When a single interstitial V atom in a-Ru$_{70}$Ta$_{30}$ (largest interstitial voids as initial sites, relaxed, arithmetic mean over sites) is calculated with RPBE on r²SCAN geometries (remark: not checked against measurements; a learned potential made the glass; some hops end in hardly any well), the solution energy at the easiest hop's saddle (against bulk V) is 1.08 eV.